Computed values

Crystal	Symmetry	System	Theory	Remark	Result
near-interfacial V_O in an amorphous Al₂O₃/InGaZn₄O₇ bilayer, both layers amorphous	-	0.4 Å into the amorphous Al2O3 from interface 2, total charge +1, reaction: H in the O vacancy → the vacancy + H on a nearby anion	HSE06 + transition-state theory with a kT/h prefactor	one path at one site in one model; not checked against measurements	base-10 logarithm of the zero-point-corrected forward rate in s⁻¹ at 125 °C -2.5; base-10 logarithm of the zero-point-corrected forward rate in s⁻¹ at 400 °C 4.0; log10 of the reverse-reaction rate per second with zero-point vibrational energy correction, 125 °C 5.5; log10 of the reverse-reaction rate per second with zero-point vibrational energy correction, 400 °C 8.8
alpha-Al	-	migration of the Zn_Al–Va_Al pair, path: the lowest for long-range travel	RPBE	-	migration energy barrier 0.57 eV
SiHN(C(CH₃)(NCH₃))(CH₃) adsorbed on Si-terminated NiSi₂(111)	-	-	optB88-vdW//rev-vdW-DF2	the same calculation in rev-vdW-DF2 missed its lab check	energy of formation from CH₄(g), NH₃(g), SiH₄(g) and H₂(g) 2.83 eV
surface reaction cyclo[CH₂CHCHCHCHCHCHCH](ads) → cyclo[CCH₂CHCHCHCHCHCH](ads) + H(ads) on PtSi(011) (Si termination, b < a < c setting)	-	-	harmonic transition-state theory on rev-vdW-DF2	this method missed its lab check on barriers	base-10 logarithm of the forward reaction rate constant in s⁻¹ at 200 °C 3.6; base-10 logarithm of the forward reaction rate constant in s⁻¹ at 300 °C 5.4; base-10 logarithm of the forward reaction rate constant in s⁻¹ at 400 °C 6.7; log10 of the reverse rate constant in s⁻¹ at 300 °C, per site at unit coverages 1.5
4H-SiC	#186	O replacing C adjacent to a vacant Si site, 4H polytype, charge 0, spin 1, on the hexagonal site of C and the quasi-cubic site of Si, about Cs symmetry, nucleus: Si with 4 C at 1.82 to 1.90 Å, 1.82 Å from the atom with the most spin, mean of 2 alike, the higher in isotropic coupling's size of 2 such	PBEsol on HSE06 geometries	the isotropic part lacks core polarization	²⁹Si Fermi contact term 10.8 MHz; axial spin-dipolar term b of the ²⁹Si A-tensor (A∥ = a_iso + 2b) 0.04 MHz
the reaction MoCl4* → MoCl3* + Cl* on Mo(110) precovered with 23.2 B per nm²	-	1.12 nm² cell	optB88-vdW//rev-vdW-DF2	the same calculation in rev-vdW-DF2 missed its lab check on clean surfaces' barriers; an adsorbed state may be short-lived; the barrier may be too low, as DFT didn't follow the whole path	E_a from the adsorbed reactant 0.77 eV
B1 MgO with 4 substitutional Be on the Mg sublattice per 16-formula-unit supercell	-	one quasi-random cell, (001) film at +2% biaxial strain, space group P1, pseudocubic axes a ≤ b	LDA	not checked against measurements; includes local shifts around the defects	average polar displacement of Mg along a 0.056 Å; polar displacement parallel to b averaged over magnesium sites 0.058 Å; average polar displacement of Mg along c 0.060 Å; ionic polarisation (point-charge model, formal valences) 51.9 μC cm⁻²
W(110) with 3.5 F/nm² on the terrace	-	etch step *WOF2 + *F → WOF3(g) (the W is an adatom, and takes F from the terrace), 1.13 nm² cell	rev-vdW-DF2//r2SCAN+rVV10	not checked against measurements; a higher saddle may lie on the way	forward activation energy 0.77 eV; E_a,rev (from the adsorbed products) 0.83 eV
free-standing TiO₂(101) thin film (rutile, P42/mnm, 6 cation layers)	-	2×1 cell, with 2 × (O replaced by NH) on each face per 50 Å² cell	r2SCAN+rVV10	not checked against measurements; these methods wrongly put other TiO2 phases below rutile	energy relative to the bulk rutile (P42/mnm) phase and free NH3 and H2O at 0 K 461.9 meV per cation
amorphous InGaZnO4 of low density (5.53 g/cm³)	-	O atom (neighbours In at 2.09 Å (which has 6 O), In at 2.09 Å (6 O), In at 2.16 Å (6 O)), defect-free, quenched sample 3	r2SCAN ΔSCF	not checked against measurements; a learned potential made the glass	O 1s core-level binding energy shift relative to the O average in the defect-free film -0.68 eV
single N-for-O substitution in an amorphous oxide with cation composition In:Ga:Zn = 3:2:1	-	at an O site originally bonded to Ga at 1.89 Å, Zn at 1.94 Å, In at 2.18 Å, In at 2.49 Å	DD-PBE0	a learned potential made the glass; not checked against measurements, and a related check on crystals missed; a single hole may be bound too weakly; one site in one model	charge-state transition level (+/0) under the CBM 1.35 eV; charge-state transition level (0/−) under the CBM 1.30 eV; charge-state transition level (+/0) referenced to the VBM 2.00 eV; charge-state transition level (0/−) referenced to the VBM 2.06 eV
InMe3 adsorbed on Si(100)-(2×1), with one H on each dimer atom	-	coverage 0.85 per nm², intact	ωB97M-V//r2SCAN+rVV10	not checked against measurements; at best metastable, as a reacted form is lower in r2SCAN+rVV10	E_slab+ads − E_slab − E_ads,free -0.56 eV
gaseous NiCl2(AsH3)	-	name: (arsine)dichloronickel	B2GP-PLYP-D3(BJ)//ωB97X-D3(BJ)	the singlet is spin-contaminated, so the true gap may differ much	S–T gap E_singlet − E_triplet (without ZPVE) 0.50 eV
reaction CH₃COOH + Si(CH₃)₃(OSiH₃) → Si(CH₃)₃(OC(O)(CH₃)) + SiH₃(OH) in aqueous solution	-	undissociated molecules at 1 mol/L in pure water, no explicit solvent	LC-ωPBE-D3(BJ)/SMD//B3LYP-D4	checked against only a few measurements	G(products) − G(reactants) at 25 °C 20.8 kJ mol⁻¹
atomic Si adsorbed on Ni/Si-terminated NiSi(111) precovered with 2.6 Si per nm²	-	1.54 nm² cell	r2SCAN+rVV10//rev-vdW-DF2	the same calculation in rev-vdW-DF2 missed its lab check on clean surfaces	E_f (vs. SiH₄(g), H₂(g)) 0.35 eV
the reaction Al(N(CH3)2)2(EtCp)* → Al(N(CH3)2)2* + (EtCp)* on Al/Ir-terminated IrAl(110)	-	-	r2SCAN+rVV10//rev-vdW-DF2	the same calculation in rev-vdW-DF2 missed its lab check	E_a from the adsorbed reactant 0.81 eV; E_TS − E(gas-phase reactant) -3.38 eV